crystal & case & method & remark & result \\
\hline
Si diffusion along the Σ19 (116)[1-10] symmetric tilt grain boundary in bcc Mo & - & r2SCAN & this method missed its lab check; may depend on the cell's width & Si–V pair migration energy along [33-1] (Mo sites) 3.24 eV; Si interstitial(cy) migration barrier along [33-1] 3.54 eV \\
Si diffusion along the coincidence interface of Mo(110) with Ti-terminated TiN(111) & commensurate 14:13 interface supercell, rotated 0.8°, TiN strained 0.2%/-2.7% & RPBE & the same calculation in r2SCAN missed its lab check; an idealized interface & Si–V pair migration energy along [-111] (Mo sites) 1.22 eV; Si–V pair migration energy along [1-12] (Mo sites) 1.22 eV \\